Computed values

| Crystal | System | Theory | Remark | Result |
|---|---|---|---|---|
| zircon (ZrSiO4) | oxygen vacancy paired with a substitutional nitrogen impurity at the oxygen site, lowest formation energy configuration for each q | HSE06 | not checked against measurements | variation in defect formation energy with Fermi level at the top of the valence band, charge state -1, isotropic volume change of -1.5% -13 meV; variation in defect formation energy with Fermi level at the top of the valence band, charge state -1, isotropic volume change of +1.5% -1 meV; formation energy at -2% (001) biaxial strain relative to the unstrained crystal, charge state -1, Fermi level at the valence band maximum -15 meV; formation energy at +2% (001) biaxial strain relative to the unstrained crystal, charge state -1, Fermi level at the valence band maximum -66 meV; formation energy at -1% strain under [100] uniaxial stress relative to the unstrained crystal, charge state -1, energetically most favourable orientation, Fermi level at the valence band maximum -9 meV; formation energy at +1% strain under [100] uniaxial stress relative to the unstrained crystal, charge state -1, energetically most favourable orientation, Fermi level at the valence band maximum -18 meV |
| the reaction Co(tmeda)Cl2* + SiI3* → Co(tmeda)Cl* + SiClI3* on Si-terminated CoSi2(111) | tmeda: tetramethylethylenediamine | RPBE//rev-vdW-DF2 | this method puts whole depositions too far uphill | ΔE_rxn (species adsorbed separately) 0.21 eV |
| a-In–Ga–Zn–O with cation ratio In:Ga:Zn = 1:4:1 | O atom (neighbours Ga at 1.81 Å (which has 4 O), Ga at 1.92 Å (5 O), In at 2.15 Å (6 O)), pristine, quenched model 6, 1 eV broadening, energies calibrated against the measured ZnO peak | r2SCAN with half a core hole | such values missed their lab check; a learned potential made the glass | O K-edge absorption onset at a cross section of 0.25 Mb 532.27 eV; center of mass of the O K-edge XAS spectrum between 528 and 548 eV 539.10 eV; photon energy of the 1st of 4 absorption maxima at the oxygen K edge 534.6 eV; O K-edge XAS peak position (peak 2 of 4) 537.0 eV; energy of the 3rd of 4 peaks in the O K-edge XAS spectrum 539.8 eV; O K-edge XAS peak position (4th of 4 peaks) 542.8 eV |
| the aqueous cleavage of the Ti-N bond of Ti(OH)3-NHTi(OH)3 (a cluster model of the oxidised surface of a nitride of Ti) by water (helped by NH3) | 3 further explicit waters, etchant at 1 mol/L, hydrolysis | ωB97M-V/SMD//B3LYP-D4 | this method missed its lab check; the metal has fewer neighbors than in many solids, so may react far more easily than its film; the metal may hold too few waters; ωB97M-V's barriers on metals are below measured ones; forms with a further bridge, which can be much lower, were left out | overall free-energy barrier ΔG‡ (25 °C, largest climb from the reactants or any earlier minimum) 16.2 kJ mol⁻¹; log10 of the per-bond transition state theory rate in s⁻¹ at 25 °C in 1 M etchant 9.9 |
| Cl2 adsorbed on bare bixbyite In2O3(111) | coverage 0.56 per nm², intact | rev-vdW-DF2//r2SCAN+rVV10 | not checked against measurements; at best metastable, as a reacted form is lower in r2SCAN+rVV10 | adsorption energy E_ads (negative = exothermic) -0.55 eV |
| one additional F atom incorporated in an amorphous Ta50Si20N30 matrix | one cell, most stable site, distances to neighboring Ta atoms 2.14, 2.17 and 2.20 Å, without ZPE correction | RPBE on rescaled r2SCAN geometries | not checked against measurements; the glass itself settled at a site, which makes this unsure; a most stable site has a host atom moved to another place, and a lower one may have been missed; a learned potential made the glass | solution energy E_sol at the lowest-energy site (per atom, referenced to F2 gas) -2.69 eV |
| AlH(CH3)2* → Al(CH3)2* + H* step on a NiAl(110) slab with Al/Ni termination and 1.2 iPr-dad per nm² already adsorbed | 1.64 nm² cell, iPr-dad: 1,4-diisopropyl-1,4-diazabutadiene | harmonic transition-state theory on optB88-vdW//rev-vdW-DF2 | the same calculation in rev-vdW-DF2 missed its lab check on clean surfaces' barriers | 200 °C forward rate constant, log10(k/s⁻¹) 12.1; 300 °C forward rate constant, log10(k/s⁻¹) 12.3; 400 °C forward rate constant, log10(k/s⁻¹) 12.4; log₁₀(k_−1/s⁻¹), reverse step, per site with θ = 1 for each reacting adsorbate, T = 300 °C 11.4; common logarithm of the reaction probability per surface collision from the gas phase at 300 °C, layer blocking not included 0.0 |
| amorphous Al2O3 layer between (001)-oriented TiN electrodes with an additional 5.2 oxygen atoms per square nanometre | O vacancy (2.1 Å into the amorphous Al2O3 from the electrode's outer plane; nearest its centre are O at 2.0 Å, Al at 2.1 Å and Ti at 2.3 Å) in a stack | PBEsol on r2SCAN geometries | atoms' shifts narrowly missed their lab check; one small model of the interface; the stack has a lower, rebuilt form | defect-induced initial-state ΔEB(O 1s) for one atom at a distance of 2.0 Å from the defect center 0.43 eV; defect-induced initial-state ΔEB(Al 2p) for one atom at a distance of 2.1 Å from the defect center 1.06 eV; defect-induced initial-state ΔEB(Ti 2p) for one atom at a distance of 2.3 Å from the defect center -0.36 eV; defect-induced initial-state ΔEB(N 1s) for one atom at a distance of 2.9 Å from the defect center 0.14 eV; defect-induced initial-state ΔEB(O 1s) for one atom at a distance of 2.9 Å from the defect center 1.30 eV; defect-induced initial-state ΔEB(N 1s) for one atom at a distance of 3.0 Å from the defect center 0.12 eV |